DFT results

rVV10 gives Hf2VS2Se3Te [Cm] a N(E) within ~0.4 eV of E_F of 0.430 states/eV per atom, a spin polarization ratio near the Fermi energy of 40.41 %, a maximum site-projected spin moment of 1.146 Bohr magnetons and an E_mix (ref. Hf3S2Se3Te and V3S2Se3Te, both Cm) of 37.76 meV per atom.